Calculated properties

formula; system; functional; remark; result
N2H4 on the siloxane-terminated α-quartz SiO2(0001) surface; coverage 0.70 per nm², intact; HSE06-D3//r2SCAN+rVV10; not checked against measurements; adsorption energy E_ads (negative = exothermic) -0.33 eV
CO2 adsorbed on bare α-Al2O3(0001); coverage 0.73 per nm², intact; HSE06-D3//r2SCAN+rVV10; -; adsorption energy E_ads (negative = exothermic) -1.47 eV
AlMe3 adsorbed on hydroxylated monoclinic HfO2(-111), with 2.3 terminal OH, 2.3 bridging OH and 2.3 H2O per nm²; coverage 0.76 per nm², intact; rev-vdW-DF2//r2SCAN+rVV10; "not checked against measurements; counts from the monomer, though the vapour can be largely dimers; a bond of the surface opens"; adsorption energy E_ads (negative = exothermic) -1.32 eV
Al(C2H5)3(ads) on CoAl(110) with Al/Co termination; -; rev-vdW-DF2; "this method missed its lab check; some starts fell apart, so it may be short-lived"; "E_ads (negative if bound) -1.70 eV; formation energy referenced to solid Al and gas-phase CH4 and H2 2.71 eV"
BuSH adsorbed on Si(100)-(2×1), with one H on each dimer atom; coverage 0.85 per nm², intact; ωB97M-V//r2SCAN+rVV10; not checked against measurements; adsorption energy E_ads (negative = exothermic) -0.47 eV
CH3OH/Mo(111) adsorption system; -; rev-vdW-DF2; this method missed its lab check; "E_ads (negative if bound) -0.91 eV; E_f [CH4(g)/H2O(g)/H2(g) reference] 0.27 eV"
HCl* on I-precovered Rh(111), 6.0 I nm⁻²; 1.01 nm² cell; rev-vdW-DF2; this method missed its lab check on clean surfaces; E_ads (negative if bound) -0.40 eV
WOF3 adsorbed on W(110); -; optB88-vdW//rev-vdW-DF2; the same calculation in rev-vdW-DF2 missed its lab check; "E_ads (negative if bound) -4.59 eV; formation energy (reference phases: W(s), HF(g), H2O(g), H2(g)) -4.91 eV"
Mo(CO)6 adsorbed on a free monolayer of MoS2; coverage 0.72 per nm², intact; RPBE-D3//r2SCAN+rVV10; not checked against measurements; adsorption energy E_ads (negative = exothermic) -0.42 eV
CF3CHO/Ru(0001) adsorption system; -; RPBE//rev-vdW-DF2; the same calculation in rev-vdW-DF2 missed its lab check; "E_ads (negative if bound) -0.44 eV; energy of formation from H2O(g), CH4(g), HF(g) and H2(g) 4.87 eV"
CH4 on Si-terminated MnP-type RhSi(011), axes b < a < c; -; r2SCAN+rVV10//rev-vdW-DF2; the same calculation in rev-vdW-DF2 missed its lab check; E_ads (negative if bound) -0.18 eV
atomic O adsorbed on hydroxylated anatase TiO2(001), with 4.7 terminal OH per nm²; coverage 0.78 per nm²; ωB97M-V//r2SCAN+rVV10; "not checked against measurements; the real surface's reconstruction is left out; a bond of the surface opens"; "adsorption energy E_ads (negative = exothermic) -1.82 eV; adsorption energy per half O2 molecule consumed, free O2 as reference 0.86 eV"